formula, system, method, remark, result
quartz-type GeO₂, "O-site vacancy, charge +1, spin 1/2, about C1 symmetry, nucleus: O with 2 Ge at 1.74 to 1.77 Å, 1.77 Å from the atom with the most spin, the lower in isotropic coupling's size of 2 such", DFT-HSE06, this charge is never the stable one, Np↑ − Np↓ in the atom's PAW sphere 0.107 electrons
"amorphous mixed oxide of indium, gallium and zinc in the atomic proportions 1:1:4", "Zn atom (bonded to 4 O; 2.37 Å from the defect) at interstitial H (charge +1; as a hydroxyl; nearest metals Zn at 2.4 Å, Zn at 2.4 Å, Zn at 2.5 Å, Zn at 2.7 Å and Zn at 2.8 Å)", HSE06 on r2SCAN geometries, such values missed their lab check; a learned potential made the glass, ⁶⁷Zn NMR quadrupolar coupling parameter C_Q -28.9 MHz